KMoF6 (P4_2/mcm, No. 132); r2SCAN+U; average volume per atom 16.5 Å³ per atom
KBaBiCl6 (P-31c, No. 163); a fit to the RPA's screening (on r2SCAN's bands); range-separation parameter of the model dielectric function 1.18 Å⁻¹
CoNbO4 (C2/m, No. 12); DFT-r2SCAN; formation energy -2.20 eV per atom
CrNbF6 (I4/mmm, No. 139); DFT-PBE; formation energy -2.70 eV per atom
Ba2SrAg3Sb3 (P6_322, No. 182); DFT-HSE06; calculated minimum direct band gap 1.02 eV
Cs4CoO4 (P-421c); DFT-PBE; formation energy -1.17 eV per atom
KNi4Se4 (Cmmm); DFT-r2SCAN; average volume per atom 22.3 Å³ per atom
quartz-type boron phosphate; DFT-r2SCAN; crystallographic density Dx 3.06 g/cm3; energy relative to the most stable decomposition products 28 meV atom⁻¹; crystal binding energy relative to isolated atoms 5.91 eV per atom [observed: density 3.05 g/cm³ (quartz type, sink-float)]